LiUSbO6 (space group R3, no. 146)
functional: r²SCAN
calculated bandgap energy: 2.07 eV

CaFe3O5 (space group Cmcm, no. 63), double counting: following, kelvin: 600
functional: PBEsol+DMFT at 600 K
magnetic-ion contribution to the states at the poorer edge of that gap: 31 %